Calculated properties

Formula  Symmetry  System  Functional  Remark  Result
monoclinic HfO2  P21/c  Br on O's site, charge +2, spin 1/2, on the O site with 3 Hf at a mean 2.08 Å, about C1 symmetry, nucleus: O with 3 Hf at 2.12 to 2.30 Å and 1 Br at 2.34 Å, with the most spin  HSE06  this charge is never the stable one  l = 1 component of the spin population in the atom's PAW sphere 0.490 electrons
a-InGaO (In:Ga = 2:1)  -  O atom (bonded to 3 In and 1 Ga; to 2 In and 1 Ga without the defect; 2.51 Å from the defect) at interstitial H (charge -1; as H on metal; nearest metals In at 1.8 Å, In at 2.3 Å, Ga at 2.5 Å, In at 3.2 Å and Ga at 3.5 Å)  r²SCAN  such values missed their lab check; a learned potential made the glass; usually not the lowest form at this charge  oxygen-17 quadrupolar coupling C_Q 4.93 MHz; asymmetry parameter η of the electric field gradient tensor 0.53
monoclinic ZrO2  P21/c  N on O's site next to Sc on Zr's site, in its lowest form at each charge  DD-r²SCAN  the supercell may bias an open shell's anisotropy; not checked against measurements  lowest eigenvalue of the elastic dipole tensor in charge state +1, with the Fermi level at the VBM (positive for lattice expansion) -0.9 eV; elastic dipole tensor, middle principal component, q = +1, EF at VBM, positive if the defect expands the lattice 0.2 eV; maximum principal elastic dipole, charge +1, EF − E_VBM = 0 (positive for expansion) 6.6 eV
β-silicon nitride  -  Agᵢ defect, charge 0, spin 1/2, about C3h symmetry, nucleus: N with 3 Si at 1.73 to 1.74 Å, 5.42 Å from the atom with the most spin, mean of 6 alike  HSE06  -  a_iso(¹⁴N) 1.64 MHz; dipolar hyperfine coupling T of ¹⁴N (A∥ = A_iso + 2T) 0.10 MHz; quadrupolar coupling constant CQ for nitrogen-14 -2.38 MHz; ηQ 0.09; local spin population from Voronoi analysis 0.003 electrons; l = 1 component of the spin population in the atom's PAW sphere 0.001 electrons
amorphous InGaZnO4 with 6.9 OH per nm²  -  band of the O-H stretch of OH bonded to Hf and In (one mode per cell) at the reacting site after the step O-HfCl3* + H2O → O-HfCl2(OH)* + HCl (earlier: HfCl4 binds at O-H and loses Cl as HCl), 1.2 nm² cell  rev-vdW-DF2  one small patch, and a learned potential made the glass; other bonds also changed, which the equation doesn't show; the product may have lower forms  average interatomic distance in the bonds that stretch 0.975 Å
gaseous Mo(NtBu)2Cl2  -  name: bis(tert-butylimido)dichloromolybdenum  G0W0@ωB97X-D3(BJ)//ωB97X-D3(BJ)  not checked against measurements  electron binding energy of occupied level 1, numbered downward from the highest with degenerate levels taken together 9.2 eV; electron binding energy of occupied level 2, numbered downward from the highest with degenerate levels taken together 9.7 eV; electron binding energy of occupied level 3, numbered downward from the highest with degenerate levels taken together 10.1 eV; electron binding energy of occupied level 4, numbered downward from the highest with degenerate levels taken together 10.6 eV; electron binding energy of occupied level 5, numbered downward from the highest with degenerate levels taken together 11.2 eV; electron binding energy of occupied level 6, numbered downward from the highest with degenerate levels taken together 11.5 eV
Si₃H₈* → SiH₃SiH₂SiH₂* + H* step on a NiSi(111) slab with Ni/Si termination and 1.9 acac per nm² already adsorbed  -  1.54 nm² cell, acac: acetylacetonate  RPBE//rev-vdW-DF2  not checked against measurements; an adsorbed state may be short-lived  reaction energy E_rxn, non-interacting separate adsorbates -1.01 eV
gaseous Ti(N(CH3)2)3I  -  -  ωB97X-D3(BJ)  -  permanent dipole moment 4.32 D